Simulation summary

An In atom (with a share of the trapped electrons; neighbours O at 2.11, 2.12, 2.24 and 2.24 Å; nearest metal Ga at 2.64 Å; 1.62 Å from the defect) at an O vacancy (charge 0; the missing O was bonded to 2 In and 1 Ga; nearest metals In at 1.6 Å, Ga at 1.8 Å, In at 2.7 Å, Ga at 3.0 Å and Ga at 3.3 Å) in a-In-Ga-O (cation ratio In:Ga = 1:2) was studied in LAK on r2SCAN geometries (remark: such values missed their lab check, which had only other elements; a learned potential made the glass), where its quadrupole coupling C_Q of ¹¹⁵In equals -226 MHz and its field-gradient asymmetry η equals 0.57.
Those unreacted O-H bonds that were held in place (3 per cell) around the step O-H* + O-SiCl3* → (O)2SiCl2* + HCl (earlier: SiCl4 binds at O-H and loses Cl as HCl) on amorphous SiO2 with 4.1 OH per nm² (1.5 nm² cell) was studied in finite-field PBEsol (remark: not checked against measurements; one small patch, and a learned potential made the glass; each bond is taken as a local mode), where its summed infrared intensity of their stretches (before the step, field normal to the surface) equals 147 km/mol.
Within hybrid DFT (HSE06), substitutional N on the O site near the interface of SiO2 on the polar faces of GaN (2.0 Å into a-SiO2 from interface 2, N-face GaN(000-1)/a-SiO2, site bonded to 1 Ga and 1 Si) (remark: one site in one model) is found to have a net spin moment (charge state 0) of 1 μB, a length of the N atom's shortest bond, to Si (charge state 0) of 1.667 Å, an intrinsic atomic orbital (IAO) charge of the N atom (charge state 0) of -0.70 e and a largest Hirshfeld spin of one atom, on N (charge state 0) of 0.76 μB.
The point defect Si_i in 3C-silicon carbide (F-43m, no. 216) (total magnetic moment 0 μB for q = +4 and 1 μB for q = +3) was studied in hybrid DFT (HSE06) (remark: depends on the cell's size; such values missed their lab check), where its relaxation energy (charge +4, from the geometry of charge +3) equals 0.14 eV, its Huang Rhys factor (charge +4, from the geometry of charge +3) equals 1.5, its effective phonon energy (charge +4, along the +4/+3 configuration coordinate) equals 69 meV, its relaxation energy (charge +3, from the geometry of charge +4) equals 0.13 eV, its Huang Rhys factor (charge +3, from the geometry of charge +4) equals 1.4 and its effective phonon energy (charge +3, along the +4/+3 configuration coordinate) equals 62 meV.
Within ωB97M-V/SMD//B3LYP-D4, the intermediate in the aqueous cleavage of the Sn-O bond of Sn(CH3)(OH)2-OSn(OH)2CH3 (a cluster model of a tin-oxo resist) by HF with H3O⁺ (3 further explicit waters, etchant at 1 mol/L, its parts already together, a path on which the metal first binds the new group; at this point: with the bond whole and a new group other than water on the metal) is found to have a Sn-O Wiberg bond order (bond to the leaving group) of 0.36.
Within DFT-PBEsol, a CuInP2S6-type CuSbP2S6 monolayer (upward-pointing dipole, relaxed from a polar starting structure) (remark: not checked against measurements; another form is lower than the polar one) is found to have a lattice constant of 6.160 Å, a thickness between its outer atomic planes of 3.42 Å, an out-of-plane 2D polarization (positive upward) of 2.38 pC/m and an electrostatic potential step (vacuum above minus below) of 0.269 V.
Within r2SCAN+rVV10, the ligand transfer Cl* + HCOOH → HCOO* + HCl, which hands HCOO to a top Hf atom (originally bonded to 4 O and 3 Cl) on chlorinated monoclinic HfO2(-111), with 9.2 Cl per nm² (1.31 nm² cell) (remark: not checked against measurements; a far lower form of the product probably exists; includes the strain of a crowded layer) is found to have a reaction energy (from the separated reactants to the adsorbed products, before desorption) of 0.45 eV.
Within r2SCAN+rVV10//rev-vdW-DF2, the reaction Ru(CH3C(O)CHC(CH2)O)(acac)* → Ru(acac)* + CH3C(O)CHC(CH2)O* on Al/Ru-terminated RuAl(110) (acac: acetylacetonate) (remark: this method puts whole depositions too far uphill; the slab's lower magnetic state isn't used) is found to have a reaction energy (each species adsorbed separately) of -0.28 eV.
Within ωB97M-V/SMD//B3LYP-D4, the third saddle point along the aqueous acidic hydrolysis path of the Si-N bond of SiF3-NHCH3 (cluster model for SiCN) with H3O⁺ (3 further explicit waters, etchant at 1 mol/L, associative path; at this point: Si-N breaks and H transfer) is found to have a Si-N Wiberg bond order (bond to the leaving group) of 0.08, an intrinsic atomic orbital charge on the central Si of 2.11 e and an intrinsic atomic orbital charge on the leaving N of -0.69 e.
An O atom (bonded to 1 Al at 1.82 Å and 2 Zr at 2.08 to 2.13 Å; 2.5 Å from the defect's centre; at the interface) at an O vacancy (charge 0; 1.8 Å into the amorphous ZrO2 from the interface) in a stack of a-ZrO2/a-Al2O3 stack was studied in HSE06 ΔSCF (remark: atoms' shifts narrowly missed their lab check; one small model of the interface), where its core-level O 1s binding-energy shift (relative to the mean line inside the amorphous ZrO2 without the defect) equals 0.25 eV.
A C atom (bonded to 4 C) of intact adsorbed dicobalt hexacarbonyl tert-butylacetylene on bare C54-TiSi2(001) (coverage 0.64 per nm²) was studied in r2SCAN ΔSCF on r2SCAN+rVV10 geometries (remark: not checked against measurements; the thin slab distorts; the surface is metastable, as it has a lower form; partly dissociated, with a bond stretched by over 18%), where its initial-state part of the C 1s shift (relative to C bonded to 4 C in gaseous CCTBA, after adding the adsorbate-free surface's work function) equals -0.77 eV.
The band of the Al-F stretch of F bonded to two Al (mixed with the symmetric Al-F stretch of F bonded to two Al; motion of the slab's own bonds; 20 modes per cell) on fluorinated α-Al2O3(0001), with 15.3 bridging F per nm² (computational cell 1.4 nm² in area) was studied in DFT-PBEsol (remark: not checked against measurements), where its infrared intensity (per cell, field normal to the surface) equals 0.0 km/mol.
the vapor-phase conversion of TaBr5 to Ta(CH3CH(CH3)O)Br4 by protonolysis with CH3CH(CH3)OH (byproduct HBr) was studied in transition-state theory with Eckart tunneling on PBE0-D3(BJ)//ωB97X-D3(BJ) (remark: the same calculation in ωB97M-V missed its lab check on rates; overstated, as the saddle lies below the reactants), where its log10 of the rate constant in cm³ molecule⁻¹ s⁻¹ (100 °C, high-pressure limit) equals -13.3, its log10 of the rate constant in cm³ molecule⁻¹ s⁻¹ (200 °C, high-pressure limit) equals -13.8, its log10 of the rate constant in cm³ molecule⁻¹ s⁻¹ (300 °C, high-pressure limit) equals -14.0 and its log10 of the rate constant in cm³ molecule⁻¹ s⁻¹ (400 °C, high-pressure limit) equals -14.2.
The reaction Al-O + H2 → Al-H + H-O of one molecule with one Al-O bond in Al3O3N in the amorphous state (one representative 1.76 Å bond, attacked Al coordinated by 2 O and 2 N, leaving O by 3 Al at 93° and 137° to that bond) was studied in r2SCAN+rVV10 (remark: this method missed its lab check on reaction energies; a learned potential made the glass; other bonds change too; the search is unsure in glasses with a metal; the attacked bond doesn't fully break), where its reaction energy (from the free gas and the empty glass, negative if favourable) equals 2.12 eV.
Within PBEsol on HSE06 geometries, the V_O–Sr_Zr center in monoclinic zirconia (charge +1, spin 1/2, on the O site with 3 Zr at a mean 2.09 Å, about C1 symmetry, nucleus: Sr with 7 O at 2.29 to 3.01 Å, part of the defect, 4.24 Å from the atom with the most spin) (remark: this charge is never the stable one) is found to have a quadrupole coupling eQVzz/h of ⁸⁷Sr of 109 MHz and a net spin on the atom (in its Voronoi cell) of 0.006 electrons.
Within DFT (r2SCAN), the H_i–C_O center in bixbyite indium oxide (Ia-3, no. 206) (total magnetic moment 1 μB for q = +2 and 0 μB for q = +1) (remark: it has rearranged away from the named sites; one charge is never the lowest (negative U); this method missed its lab check) is found to have a transition level above valence band (+2/+1) of 1.45 eV and a transition level below conduction band (+2/+1) of 0.22 eV.
Within RPBE//rev-vdW-DF2, the reaction HfCp2(NH)Cl* → HfCp2(NH)* + Cl* on Hf/N-terminated HfN(100) is found to have an activation barrier from the adsorbed reactant of 0.11 eV.
The reaction Cu* + CF3COOH(g) → Cu vacancy holding 1 H + Cu(CF3COO)(g) at a top Cu atom (originally bonded to 1 O) on (111)-oriented Cu2O with a clean surface (periodic surface cell, 1.24 nm² in area) was studied in r2SCAN+rVV10 (remark: this method missed its lab check on which materials etch; its electronic state is in doubt), where its overall reaction energy per atom removed equals 2.28 eV.
planar-constrained hexagonal h-GaN with 8.33% of the cations replaced by Zn and 8.33% by Si (in-plane cell vectors of the wurtzite phase's (0001) plane scaled by -2% biaxial strain, one special quasi-random Ga40Zn4Si4N48 cell) was studied in HSE06 on r2SCAN+rVV10 geometries (remark: not checked against measurements), where its highest filled level relative to the wurtzite film's (aligned at the anions) equals -0.26 eV and its lowest empty level relative to the wurtzite film's (aligned at the anions) equals -0.33 eV.
Within PBEsol ΔSCF on r2SCAN+rVV10 geometries, a C atom (in CH3; bonded to 3 H, and to Ga of the surface) of the adsorbed product of the step AlMe3 → AlMe2* + Me* on bare GaAs(110) (coverage 0.74 per nm²) (remark: not checked against measurements; the product may have lower forms) is found to have a core-level C 1s binding-energy shift (relative to C bonded to 3 H and Al in gaseous AlMe3) of -1.51 eV.
the aqueous cleavage of the Hf-N bond of HfF3-NHHf(OH)3 (a cluster model of the oxidised surface of a nitride of Hf) by HF (3 further explicit waters, etchant at 1 mol/L, a path on which the metal first binds the new group) was studied in LC-ωPBE-D3(BJ)/SMD//B3LYP-D4 (remark: this method missed its lab check; the metal has fewer neighbors than in many solids, so may react far more easily than its film; the metal may hold too few waters; ωB97M-V's barriers on metals are below measured ones; forms with a further bridge, which can be much lower, were left out), where its Gibbs energy barrier at 25 °C (largest rise from the reactants or any minimum reached first) equals 72.9 kJ/mol and its log10 of the Eyring rate per bond in s⁻¹ (25 °C, 1 mol/L of etchant) equals 0.0.
Within optB86b-vdW on r2SCAN geometries, Ni in solid solution in osmium (Os) (P63/mmc, no. 194) (remark: the same calculation in r2SCAN missed its lab check on differences between solutes) is found to have an equilibrium activation energy of diffusion by vacancies, from its most stable site of 5.80 eV.
Within rev-vdW-DF2 on r2SCAN+rVV10 geometries, one Cl atom on free-standing graphene with a divacancy whose 4 rim atoms are replaced by N and O in turn (remark: barely checked against measurements) is found to have a binding energy (at its deepest site, against the free atom, positive if bound) of 1.51 eV, an energy relative to ½ Cl2 (at its deepest site) of -0.10 eV and an energy relative to an adatom on the pristine sheet (at its deepest site) of -0.45 eV.
indium arsenide (InAs) (F-43m, no. 216) (hydrostatic tensile loading) was studied in HSE06 on r2SCAN geometries (remark: not checked against measurements), where its ideal hydrostatic tensile strength (estimated at r2SCAN's peak strain) equals 8.79 GPa.